DFT results

When the reaction BuCCH → C6H9* + H* (by C-H scission, opening one of the surface's Si-O bonds; BuCCH = 1-hexyne) on SiOCH model surface of methylated a-SiO$_{2}$ (2.8 Si-CH$_{3}$/nm², 1.4 OH/nm²) (10 Pa gas pressure, 1.45 nm² cell) is calculated with transition-state theory on optB88-vdW//r²SCAN+rVV10 (remark: r2SCAN+rVV10 missed its lab check on sticking probabilities; one patch of a glass that a learned potential made; the slab may have a lower form; with estimated vibrations), the log10 of the surface reaction rate constant relative to the adsorbed state, k in s⁻¹, T = 250 °C is -11.1. When the reaction Hf(NO3)4 → Hf(NO3)4* (between the inhibitors) at a full inhibitor layer of acetylacetone (enol) (bound by Hacac → C5H7O2* + ½ H2; 2.5 per nm²) on clean Ru(0001) (10 Pa gas pressure, 1.57 nm² cell) is calculated with transition-state theory on rev-vdW-DF2//r²SCAN+rVV10 (remark: not checked against measurements; from a constrained structure, not a true saddle; the adsorbed precursor is ionized, so this holds only at about one per cell; the inhibitors move aside, over an unknown barrier; the top may be a constrained point on the way into the layer; with estimated vibrations), the log10 of the surface reaction rate constant relative to the adsorbed state, k in s⁻¹, T = 250 °C is 3.6. When the reaction MoO2Cl2 → MoO2Cl* + Cl* at a full inhibitor layer of butylphosphonic acid (bound by BuPO3H2 → PC4H10O3* + ½ H2; 5.4 per nm²) on clean W(110) (10 Pa gas pressure, 1.48 nm² cell) is calculated with transition-state theory on optB88-vdW//r²SCAN+rVV10 (remark: not checked against measurements; an inhibitor lifts off the surface, over an unknown barrier; from a constrained structure, not a true saddle; includes a rearrangement of the surface; the adsorbed precursor is ionized, so this holds only at about one per cell; the inhibitors move aside, over an unknown barrier; the top may be a constrained point on the way into the layer; with estimated vibrations), the log10 of the surface reaction rate constant relative to the adsorbed state, k in s⁻¹, T = 400 °C is 0.6. When the reaction [C2H3O2]* + MoOF4 → F* + [C2H3O2]MoOF3 at a full inhibitor layer of acetic acid (bound by AcOH + NH2* → C2H3O2* + NH3; 4.3 per nm²), less one molecule per cell, on non-crystalline Si$_{3}$N$_{4}$ with 4.3 surface NH$_{2}$ and 4.3 surface NH per square nanometer (10 Pa gas pressure, 1.16 nm² cell) is calculated with transition-state theory on HSE06-D3(BJ)//r²SCAN+rVV10 (remark: not checked against measurements; from a constrained structure, not a true saddle; its edge-sharing tetrahedra may be unusually reactive; one patch of a glass that a learned potential made; the slab has a lower form; with estimated vibrations), the log10 of the surface reaction rate constant relative to the adsorbed state, k in s⁻¹, T = 400 °C is -1.8. When the reaction [C5H7O2]* + Hf(NMe2)4 → NMe2* + [C5H7O2]Hf(NMe2)3* (Hf(NMe2)4 = tetrakis(dimethylamido)hafnium) at a full inhibitor layer of acetylacetone (enol) (bound by Hacac + OH* → C5H7O2* + H2O; 3.3 per nm²), less one molecule per cell, on non-crystalline HfO$_{2}$ with 6.7 surface OH groups per square nanometer (10 Pa gas pressure, 1.19 nm² cell) is calculated with transition-state theory on optB88-vdW//r²SCAN+rVV10 (remark: not checked against measurements; from a constrained structure, not a true saddle; one patch of a glass that a learned potential made; the constraint may raise the top; with estimated vibrations), the log10 of the surface reaction rate constant relative to the adsorbed state, k in s⁻¹, T = 250 °C is -10.0. We ran transition-state theory on optB88-vdW//r²SCAN+rVV10 on the reaction GaMe3 → GaMe2* + Me* (GaMe3 = trimethylgallium) at a full inhibitor layer of aniline (bound by aniline → C6H6N* + ½ H2; 2.6 per nm²) on clean Mo(110) (10 Pa gas pressure, 1.54 nm² cell) (remark: not checked against measurements; an unconfirmed saddle; its electronic state is in doubt; the inhibitors move aside, over an unknown barrier; with estimated vibrations) and found that its log10 of the surface reaction rate constant relative to the adsorbed state, k in s⁻¹, T = 250 °C is -8.0. When the reaction [C6H6N]* + Ru(EtCp)2 → EtCp* + [C6H6N]Ru(EtCp)* (Ru(EtCp)2 = bis(ethylcyclopentadienyl)ruthenium) at a full inhibitor layer of aniline (bound by aniline + OH* → C6H6N* + H2O; 2.3 per nm²) on hydroxylated ZrO$_{2}$(-111) in the monoclinic phase, with 4.5 bridging OH/nm² (10 Pa gas pressure, 1.33 nm² cell) is calculated with transition-state theory on ωB97M-V//r²SCAN+rVV10 (remark: not checked against measurements; from a constrained structure, not a true saddle; with estimated vibrations), the log10 of the surface reaction rate constant relative to the adsorbed state, k in s⁻¹, T = 250 °C is -8.6. When the reaction O-H* + MoCl5 → O-MoCl4* + HCl at a full inhibitor layer of dichlorodimethylsilane (bound by SiMe2Cl2 + H* → SiC2H6Cl* + HCl; 3.6 per nm²) on amorphous Al2O3 with 7.2 OH per nm² (1.11 nm² cell, gas at 10 Pa) is calculated with transition-state theory on optB88-vdW//r²SCAN+rVV10 (remark: not checked against measurements; from a constrained structure, not a true saddle; one patch of a glass that a learned potential made; the slab has a lower form; with estimated vibrations), the log10 of the surface reaction rate constant relative to the adsorbed state, k in s⁻¹, T = 400 °C is -25.0. When the reaction Hf(NMe2)4 → Hf(NMe2)3* + NMe2* (Hf(NMe2)4 = tetrakis(dimethylamido)hafnium) at a full inhibitor layer of methanesulfonic acid (bound by MeSO3H → CH3SO3* + ½ H2; 5.4 per nm²) on clean Cu(111) (10 Pa gas pressure, 1.48 nm² cell) is calculated with transition-state theory on optB88-vdW//r²SCAN+rVV10 (remark: not checked against measurements; a lower path may exist; the inhibitors move aside, over an unknown barrier; the reference layer relaxed to a lower form; with estimated vibrations), the log10 of the surface reaction rate constant relative to the adsorbed state, k in s⁻¹, T = 250 °C is -7.9. When the reaction [C2H2N3]* + MoCl5 → Cl* + [C2H2N3]MoCl4* at a full inhibitor layer of 1,2,4-triazole (bound by triazole → C2H2N3* + ½ H2; 5.6 per nm²) on clean TiN(100) (10 Pa gas pressure, 1.78 nm² cell) is calculated with transition-state theory on rev-vdW-DF2//r²SCAN+rVV10 (remark: not checked against measurements; from a constrained structure, not a true saddle; its electronic state is in doubt; with estimated vibrations), the log10 of the surface reaction rate constant relative to the adsorbed state, k in s⁻¹, T = 400 °C is -24.4.